First-principles data

Task: estimate the PET-OMat-S (machine-learned potential) result for PdMnNb2 (P4/mmm).
Answer: shear modulus (Hill average) 32.68 GPa, Young's modulus (Hill average) 92.56 GPa, elastic constant C11 272.3 GPa, elastic constant C12 123.4 GPa, elastic constant C13 150.5 GPa and elastic constant C33 265.6 GPa

Q: What does PET-MAD-S 1.6+D3(BJ) (machine-learned potential) give for CsRb3Cd2Sn2Te8 (P222)?
A: The shear modulus (Hill average) is 12.28 GPa, the Young's modulus (Hill average) is 30.61 GPa, the highest zone-centre vibration of the computed cell is 195.0 cm⁻¹, the energy of mixing from Rb2CdSnTe4 and Cs2CdSnTe4 in the I-42m structure is 2.163 meV/atom, the Poisson's ratio (Hill average) is 0.246 and the longitudinal speed of sound in a polycrystal is 2.620 km/s.